Simulation summary

clean Cu(111) vs. amorphous SiO₂ with 4.1 OH/nm², initial uptake of (cyclopentadienyl)tris(dimethylamido)hafnium after the inhibitor butylphosphonic acid (100 Pa; a full layer wherever it stays), precursor pressure at the surface 10 Pa by transition-state theory on optB88-vdW//r2SCAN+rVV10 (no better than guessing on published processes) (remark: r2SCAN+rVV10 missed its lab check on sticking probabilities; first steps on ideal surfaces, not a film's selectivity; one patch of a glass that a learned potential made; the limits are for a further step that takes 1 s or no time; the slab has a lower form; this approach missed its lab check on selectivity; uptake on Cu(111) is rough; uptake on SiO2 is rough) -> lower bound on log10 of the ratio of uptake rates, Cu(111) to SiO₂, at 150 °C -37.6, lower bound on log10 of the ratio of uptake rates, Cu(111) to SiO₂, at 250 °C -30.0, lower bound on log10 of the ratio of uptake rates, Cu(111) to SiO₂, at 350 °C -24.8, upper limit of the log10 uptake-rate ratio Cu(111)/SiO₂ at 150 °C -2.5, upper limit of the log10 uptake-rate ratio Cu(111)/SiO₂ at 250 °C -1.6, upper limit of the log10 uptake-rate ratio Cu(111)/SiO₂ at 350 °C -0.9
H-terminated Si(110) (apart from the reaction site), band of the bend of SiH bonded to three Si (4 modes per cell) at the reacting site before the step Cl* + H* → HCl(g) (at two bonded surface atoms (Ge-Cl and Ge-H)), cell covering 1.3 square nanometres by PBEsol (remark: not checked against measurements) -> per-cell infrared absorption intensity for light polarized normal to the surface 1.5 km/mol
MoOCl₄ on Si-terminated h-MoSi₂(101̄1) by detailed balance with unit sticking on rev-vdW-DF2 (remark: this method missed its lab check on binding energies) -> log10 k_des (s⁻¹) at 200 °C -15.6, log10 k_des (s⁻¹) at 300 °C -9.7, log10 k_des (s⁻¹) at 400 °C -5.6
vacant N site near the interface of Si₃N₄ on both polar faces of GaN, interface 1, GaN (0001) (Ga face)/amorphous Si₃N₄, d = 5.1 Å into the Si₃N₄, site bonded to 3 Si atoms by HSE06 (remark: one site in one model; includes a wider rearrangement of the stack; this method missed its lab check; includes rebonding) -> vertical transition level relative to the valence band maximum of GaN, q = +1 → 0 3.75 eV, structural relaxation energy after vertical charging, q = +1 to q = 0 1.29 eV, vertical transition level relative to the valence band maximum of GaN, q = 0 → +1 0.94 eV, structural relaxation energy after vertical charging, q = 0 to q = +1 1.52 eV, mass-weighted atomic displacement on charge capture or emission, ΔQ (+1/0) 6.3 amu^½ Å
[Zr(CHO₂)(OH)₃(H₂O)₂] in water, distorted octahedral, singlet, ligand bound by 1 carboxyl O; ligand, in any protonation state: formate by B3LYP-D4/C-PCM with no outer waters -> O–H bond length for the most positively charged H 0.971 Å, zero-point energy 281.8 kJ/mol, coordination number of the Zr center 6
P6_3mc ZnO with a substitutional Ti_Zn concentration of 8.8×10²⁰ cm⁻³ (2.08% of Zn sites), periodic dopants in charge state q = 0, undoped lattice parameters from r2SCAN, w/o SOC by LAK on r2SCAN geometries (remark: not checked against measurements) -> free electrons per dopant 2
bare Cu(111) surface, RuO4 adsorbed on a full inhibitor layer of diethyl sulfide (bound by Et2S → C4H9S* + ½ H2; 2.7 per nm²), cell footprint 1.48 nm² by transition-state theory on rev-vdW-DF2//r2SCAN+rVV10 (remark: not checked against measurements; the inhibitors move aside, over an unknown barrier; with estimated vibrations) -> activation energy for molecular desorption from the Arrhenius equation at 250 °C 2.63 eV, base-10 logarithm of the rate constant for desorption of the intact molecule in s⁻¹ at 150 °C -14.4, base-10 logarithm of the rate constant for desorption of the intact molecule in s⁻¹ at 250 °C -8.4, base-10 logarithm of the rate constant for desorption of the intact molecule in s⁻¹ at 350 °C -4.3
the gas-phase ligand exchange SiHCl3 + AlI3 → SiCl3I + AlHI2 by ωB97X-D3(BJ) -> entropy of activation at 298 K and 1 bar (singlet pathway, from separated reactants) -174.6 J/(mol K), change in zero-point energy on going from the free reactants to the singlet transition state 1.9 kJ/mol
the reaction MoO2(NH)Br2* → MoO2(NH)Br* + Br* on Mo/N-terminated β-Mo2N(001) by RPBE//rev-vdW-DF2 -> forward barrier E_a,fwd, referenced to the adsorbed reactant 0.02 eV
cubic diamond (carbon), complex of substitutional beryllium and the hydrogen interstitial, charge -1, Cs symmetry, local vibrational mode: the 3rd highest of 3 by r²SCAN -> fraction of the mode's kinetic energy localized on the defect's Be atom 0.41, greater of the fractional contributions to the mode kinetic energy from the 2 C neighbours 1.58 Å away from the Be of the defect 0.19, fraction of the mode's kinetic energy on a C atom 1.58 Å from the defect's Be atom (smaller fraction of 2 such atoms) 0.19, fraction of the mode's kinetic energy localized on the defect's H atom 0.06, angle between ⟨110⟩ and the displacement of the defect Be atom 1 degrees
amorphous In-Ga-O with In:Ga = 1:2, O atom (bonded to 1 In and 2 Ga; to 2 In and 1 Ga without the defect; 2.50 Å from the defect) at an O vacancy holding two H (charge 0; as two H on metals; the missing O was bonded to 1 In and 2 Ga; nearest metals Ga at 1.9 Å, In at 2.4 Å, In at 3.1 Å, Ga at 3.3 Å and Ga at 3.4 Å) by r²SCAN (remark: such values missed their lab check; a learned potential made the glass; includes a lasting rearrangement of the glass) -> ¹⁷O C_Q 3.70 MHz, η (EFG) 0.62
Cl at the coincidence interface of Cu(111) with Ti(0001), substituting on the most open Cu site, one solute atom per 0.66 nm², matched at 4:3 surface cells, rotated by 30°, Ti strained by -0.6% and -0.6% by r²SCAN (remark: not checked against measurements; an idealized interface, with no sites tried inside the Ti; a lower, rearranged form isn't counted) -> dopant or impurity segregation energy, bulk Cu substitutional site as zero (negative if trapped) -1.34 eV
orthorhombic nickel monosilicide (NiSi) (Pnma), isolated [001] nanowire with a diameter of 0.47 nm, made, 8-atom Ni₄Si₄ repeat unit by PBEsol on rescaled r2SCAN geometries -> electronic density of states at the Fermi energy, N(E_F) 0.624 states/(eV atom)
gas-phase ion-pair formation e⁻ + MoOCl(NEt2) → MoO(NEt2)⁺ (rearranged) + Cl⁻ + e⁻ by PBE0-D3(BJ)//ωB97X-D3(BJ) (remark: not checked against measurements; a ground state's spin is unsure) -> thermochemical threshold at 0 K 7.60 eV
two-atom system of uncharged B and Os in free space, lowest-lying state found, measured from the free-atom dissociation limit by scalar-relativistic ωB97M-V (remark: not checked against measurements) -> interaction energy at a separation of 0.5 Å 589.4 eV, interaction energy at a separation of 0.6 Å 328.7 eV
two-atom system of uncharged As and Br in free space, lowest-lying state found, central collision (b = 0), energy in the centre-of-mass frame by scalar-relativistic PBE0 (remark: not checked against measurements) -> minimum interatomic separation R_min in a collision at 1000 eV 0.609 Å, minimum interatomic separation R_min in a collision at 3000 eV 0.423 Å
methylated amorphous SiO2 (a model of SiOCH), with 2.8 Si-CH3 and 1.4 OH per nm², carrying the product of O-H* + Mo(NtBu)2(NMe2)2 → O-Mo(NtBu)2(NMe2)* + HNMe2, H2 adsorbed, 1.45 nm² cell by transition-state theory on HSE06-D3(BJ)//r2SCAN+rVV10 (remark: not checked against measurements; one patch of a glass that a learned potential made; the reference surface relaxed to a lower form; the slab may have a lower form) -> base-10 logarithm of the rate constant for desorption of the intact molecule in s⁻¹ at 350 °C 13.1, base-10 logarithm of the rate constant for desorption of the intact molecule in s⁻¹ at 450 °C 13.0
clean (001) face of TiSi₂ in the C54 structure, Al atom (bonded to 3 Cl, and to 2 Si and 2 Ti of the surface) of intact adsorbed AlCl3, 0.64 nm⁻² coverage by PBEsol ΔSCF on r2SCAN+rVV10 geometries (remark: not checked against measurements; the thin slab distorts; the surface is metastable, as it has a lower form; at best metastable, as a reacted form is lower; a bond of the surface opens) -> Al 2p3/2 BE shift from Al with 3 bonded Cl neighbors in AlCl₃ vapor (WF of the adsorbate-free surface added) -4.34 eV
a-HfO₂/a-InGa₃Zn₂O₈ interface with a nearby oxygen vacancy, 5.8 Å into the amorphous HfO2 from interface 1, total charge +2, reaction: H in the O vacancy + H on a nearby anion → the vacancy + H2 by r²SCAN (remark: one path at one site in one model; only H's modes are counted; not checked against measurements) -> ZPE correction to E_a,fwd with ordinary hydrogen (protium) -0.126 eV, ZPE correction to E_a,fwd with D in place of H -0.089 eV, zero-point shift of the backward barrier, protium -0.073 eV, zero-point contribution to the barrier of the back reaction with deuterium -0.052 eV, change in reaction energy due to zero-point energy, for hydrogen -0.052 eV, ZPE correction to ΔE_rxn with D in place of H -0.037 eV
splitting of adsorbed H₂ into 2 adsorbed hydrogen atoms on the molybdenum (110) surface carrying 4.5 N(CH₃)₂ species per square nanometer, 1.12 nm² of surface per periodic cell by harmonic transition-state theory on RPBE//rev-vdW-DF2 (remark: the layer rearranges into a higher form than its reference, and a lower one may exist; no saddle, as the path falls straight to the products) -> log10(k_rev/s⁻¹) at 300 °C, per site at unit coverages 2.4, base-10 logarithm of the reaction probability per incident gas molecule at 300 °C, if not blocked by the layer -3.9
tetragonal magnesium fluoride, fluorine-site phosphorus by DD-RSH-CAM (remark: the host's gap may be too wide) -> transition level ε(−/2−) measured from the VBM 11.52 eV, transition level ε(−/2−) measured down from the CBM 2.68 eV
gaseous n-C3F7OCF=CF2, name: perfluoro(propyl vinyl ether) by ωB97M-V//ωB97X-D3(BJ) -> C 2p component of the MO emptied upon vertical ionization 56 %, F 2p component of the MO emptied upon vertical ionization 29 %, O 2p component of the MO emptied upon vertical ionization 6 %, contribution from outside the free atoms' occupied shells to the orbital emptied by vertical ionisation 8 %, RMS radius of the vertically ionized orbital 1.5 Å
amorphous In-Ga-O with In:Ga = 2:1, O atom (bonded to 2 In and 1 Ga; 1.63 Å from the defect) at interstitial H (charge -1; as a hydroxyl; nearest metals In at 2.5 Å, Ga at 2.5 Å, In at 2.6 Å, In at 2.6 Å and In at 2.9 Å) by LAK on r2SCAN geometries (remark: such values missed their lab check; a learned potential made the glass; it may ionize in a larger cell; metals trap two of the electrons, and in HSE06 such forms are almost never as stable as charge +1; includes a lasting rearrangement of the glass) -> ¹⁷O C_Q 4.38 MHz
zinc oxide (ZnO), zinc-site manganese, charge +2, spin 3/2, about Cs symmetry, nucleus: Zn with 4 O at 1.93 to 2.13 Å, 3.32 Å from the atom with the most spin, mean of 2 alike by HSE06 (remark: the isotropic part lacks core polarization) -> isotropic hyperfine coupling constant of ⁶⁷Zn 2.15 MHz, ⁶⁷Zn dipolar hyperfine coupling T (A∥ = a_iso + 2T) 0.20 MHz
atomic F adsorbed on a free monolayer of MoS2, with one top S in 16 missing, adsorbate density 0.72 nm^-2 by r2SCAN+rVV10 -> min. d(F–Mo), adsorbate F to surface Mo 2.14 Å
hexagonal aluminum nitride (AlN) (P6₃mc), wurtzite, uniaxial compression along [101̄0], all other stress components relaxed by r²SCAN -> elastic modulus E in the small-strain limit 351 GPa
two-atom system of uncharged Ni and Re in free space, state: lowest found, ratio: interaction energy / unscreened nuclear repulsion energy by scalar-relativistic r2SCAN (remark: not checked against measurements) -> screening function of the repulsive pair potential at 0.35 Å 0.0865, screening function of the repulsive pair potential at 0.4 Å 0.0666, screening function of the repulsive pair potential at 0.45 Å 0.0522, screening function of the repulsive pair potential at 0.5 Å 0.0416, screening function of the repulsive pair potential at 0.6 Å 0.0266, screening function of the repulsive pair potential at 0.7 Å 0.0168
gas-phase reaction Co(iPr-amd)3 + H2O → Co(OH)(iPr-amd)2 + HiPr-amd, iPr-amd: N,N'-diisopropylacetamidinato by transition-state theory on ωB97M-V//PBE0-D3(BJ) (remark: not checked against measurements; spin-contaminated; the products need a change of spin; the barrier from the reactants' complex may be much higher) -> log10(k′/s⁻¹), with k′ the pseudo-first-order rate constant at 100 Pa co-reactant and 200 °C -7.3, log10(k′/s⁻¹), with k′ the pseudo-first-order rate constant at 100 Pa co-reactant and 300 °C -5.6, log10(k′/s⁻¹), with k′ the pseudo-first-order rate constant at 100 Pa co-reactant and 400 °C -4.5
clean Ru(101̄0) vs. amorphous HfO₂ with 6.7 OH/nm², initial uptake of MoO2Cl2 with no inhibitor, precursor pressure at the surface 10 Pa by transition-state theory on rev-vdW-DF2//r2SCAN+rVV10 (no better than guessing on published processes) (remark: this method missed its lab check on sticking probabilities; first steps on ideal surfaces, not a film's selectivity; one patch of a glass that a learned potential made; this approach missed its lab check on selectivity; uptake on Ru(10-10) may be too high) -> log10 of the uptake selectivity for Ru(101̄0) over HfO₂ (ratio of rates) at 250 °C 0.0, log10 of the uptake selectivity for Ru(101̄0) over HfO₂ (ratio of rates) at 400 °C 0.1, log10 of the uptake selectivity for Ru(101̄0) over HfO₂ (ratio of rates) at 550 °C 0.4
CH₃CHCHCH₂(ads) on Rh(111) by optB88-vdW//rev-vdW-DF2 (remark: the same calculation in rev-vdW-DF2 missed its lab check) -> formation energy referenced to gas-phase CH₄ and H₂ 2.13 eV
P6_3mc ZnO with a substitutional Mg_Zn concentration of 5.9×10²⁰ cm⁻³ (1.39% of Zn sites), periodic dopants in charge state q = 0, undoped lattice parameters from r2SCAN, w/o SOC by TASK on r2SCAN geometries (remark: not checked against measurements) -> ΔE_V on doping (host-core aligned) -0.013 eV, unfolded weight at the valence band edge E_v 99 %, VBM weight on Mg 0.0 %, energy shift of the bottom of the conduction band on doping, with the cores of the host atoms lined up 0.028 eV, Bloch character retained by the conduction band edge 100 %, projection of the CBM state onto Mg 0.2 %
elementary step Al(C₂H₅)I* + * → AlI* + C₂H₅* on Al-terminated Al₃Ti(110) by rev-vdW-DF2 (remark: this method missed its lab check; the top lies below the separated reactants or products) -> forward barrier E_a,fwd, referenced to the adsorbed reactant 0.43 eV